First-principles data

formula; system; method; remark; result
cyclo[C(CH₂CO)CHCHCHCH]* → cyclo[C(CH₂)CHCHCHCH]* + CO* on the Ir(100) surface; -; rev-vdW-DF2; not checked against measurements; reaction energy E_rxn, non-interacting separate adsorbates -0.99 eV
bond scission of adsorbed CH₃Br that gives CH₃* and Br* on tungsten (110); -; r2SCAN+rVV10//rev-vdW-DF2; not checked against measurements; reaction energy E_rxn, non-interacting separate adsorbates -2.68 eV
bare β-Ga2O3(010); "etch step (*F)(*O)2(*OH)GaF2 → the surface without it + GaF3(g) (GaF3 leaving; once the site has reacted with 3 HF), 1.37 nm² cell"; HSE06-D3(BJ)//r2SCAN+rVV10; "not checked against measurements; it's only for a move to another site; the surface is metastable, as it has a lower form"; reaction energy with the products still on the surface, before desorption 0.74 eV
C54-TiSi₂(111) surface step Si₃H₈(a) → SiH₃SiHSiH₃(a) + H(a) (Si-terminated, 3.7 N(CH₃)₂/nm² preadsorbed); simulation cell of 1.36 nm² in the surface plane; RPBE//rev-vdW-DF2; "not checked against measurements; an adsorbed state may be short-lived; it may split as it lands; the surface itself rearranges; the layer rearranges into a higher form than its reference, and a lower one may exist"; reaction energy E_rxn, non-interacting separate adsorbates 1.16 eV
the reaction SiCl2CH3* → SiClCH3* + Cl* on Ni/Si-terminated NiSi(010) (axes b < a < c); -; RPBE//rev-vdW-DF2; not checked against measurements; reaction energy E_rxn, non-interacting separate adsorbates -0.56 eV
hydroxylated anatase TiO2(001), with 4.7 terminal OH per nm²; "reaction O-H* + O-Ti(C5Me5)(OMe)2* → (O)2Ti(C5Me5)(OMe)* + MeOH (later ligand exchange; following O-H* + Ti(C5Me5)(OMe)3 → O-Ti(C5Me5)(OMe)2* + MeOH; the grafted Ti is bonded to one O of the surface), 1.28 nm² cell"; rev-vdW-DF2//r2SCAN+rVV10; not checked against measurements; "reaction energy including product desorption 0.55 eV; E_rxn to the isolated products, best site sampled 0.34 eV; reaction energy ΔE before by-product desorption, products adsorbed 0.11 eV; desorption energy of the volatile product 0.44 eV"
the reaction AlH(iPr-amd)* → AlH* + iPr-amd* on Al/Cu-terminated θ-CuAl2(101); iPr-amd: N,N'-diisopropylacetamidinate; RPBE//rev-vdW-DF2; this method puts whole depositions too far uphill; reaction energy E_rxn, non-interacting separate adsorbates 0.95 eV
reaction Ru(cymene)(chd)* + O* → Ru(chd)* + cyclo[C(CH(CH3)2)CHCHC(CH3)(O)CHCH]* on Ru(10-11); chd: 1,3-cyclohexadiene, cymene: p-cymene; RPBE//rev-vdW-DF2; "this method puts whole depositions too far uphill; an adsorbate's ring lies on the surface, and has nearly left its metal"; reaction energy E_rxn, non-interacting separate adsorbates -1.67 eV